First-principles data

When the (100) tetragonal CsRbSe surface [P4/nmm, tetragonal] (8.6 Å film) is calculated with DFT (PBEsol), the mean distance to the closest neighbouring atom is 3.444 Å, the separation of the film's two opposite outermost atomic planes is 6.024 Å and the minimum atomic pair distance r$_{min}$ is 3.354 Å.
We ran r2SCAN meta-GGA on the (11$\bar{2}$0) rhombohedral GaAlN$_{2}$ surface [R3m, rhombohedral] (7.8 Å film) and found that its mean distance to the closest neighbouring atom is 1.854 Å, its separation of the film's two opposite outermost atomic planes is 6.384 Å and its minimum atomic pair distance r$_{min}$ is 1.785 Å.
We ran DFT (PBEsol) on the Sr₂HfRuO₆(100) surface [I4/m] (thickness t = 5.6 Å) and found that its mean distance to the closest neighbouring atom is 2.027 Å, its separation of the film's two opposite outermost atomic planes is 5.065 Å and its minimum atomic pair distance r$_{min}$ is 1.811 Å.
We ran DFT (PBEsol) on a (100) film of AgCu2Sn (about 9 Å thick (on the ordered crystal's own axes), with In for the outermost Sn) and found that its mean distance to the closest neighbouring atom is 2.647 Å, its thickness d from the bottommost to the topmost atom is 7.088 Å and its nearest-neighbour separation between a substitutional atom and the host film is 2.726 Å.
We ran DFT (PBEsol) on the (101) beta-BaZn$_{2}$As$_{2}$ surface [I4/mmm, tetragonal] (11.7 Å film) and found that its mean distance to the closest neighbouring atom is 2.660 Å, its separation of the film's two opposite outermost atomic planes is 10.66 Å and its minimum atomic pair distance r$_{min}$ is 2.407 Å.
When the (001) B20 FeSi surface (4.4 Å film) is calculated with DFT (PBE) (remark: doubtful), the mean distance to the closest neighbouring atom is 2.257 Å, the separation of the film's two opposite outermost atomic planes is 2.862 Å and the minimum atomic pair distance r$_{min}$ is 2.257 Å.
We ran DFT (PBEsol) on the (11$\bar{2}$0) rhombohedral TlBiTe$_{2}$ surface [R$\bar{3}$m, rhombohedral] (9.0 Å film) and found that its mean distance to the closest neighbouring atom is 3.011 Å, its separation of the film's two opposite outermost atomic planes is 6.868 Å and its minimum atomic pair distance r$_{min}$ is 2.916 Å.
We ran PBE+D3(BJ) on a nanosheet of orthorhombic WMoSe$_{3}$Te [Pmc2$_{1}$, orthorhombic] (2 layers) and found that its mean distance to the closest neighbouring atom is 2.562 Å, its thickness d from the bottommost to the topmost atom is 10.14 Å and its average spacing between neighboring layers is 6.566 Å.
We ran DFT (PBEsol) on the (0001) surface of AuAg3 [P63/mmc] (9.4 Å film) and found that its mean distance to the closest neighbouring atom is 2.857 Å, its separation of the film's two opposite outermost atomic planes is 6.997 Å and its minimum atomic pair distance r$_{min}$ is 2.853 Å.
When the (11$\bar{2}$0) hexagonal La$_{2}$O$_{2}$S surface (6.0 Å film) is calculated with DFT (PBEsol), the mean distance to the closest neighbouring atom is 2.421 Å, the separation of the film's two opposite outermost atomic planes is 4.127 Å and the minimum atomic pair distance r$_{min}$ is 2.257 Å.
We ran DFT (PBEsol) on the (001) rock salt VC surface (10.3 Å film) and found that its mean distance to the closest neighbouring atom is 2.002 Å, its separation of the film's two opposite outermost atomic planes is 8.349 Å and its minimum atomic pair distance r$_{min}$ is 1.927 Å.
We ran DFT (PBEsol) on the (100) orthorhombic WMo surface [Cmmm, orthorhombic] (6.3 Å film) and found that its mean distance to the closest neighbouring atom is 2.598 Å, its separation of the film's two opposite outermost atomic planes is 4.432 Å and its minimum atomic pair distance r$_{min}$ is 2.591 Å.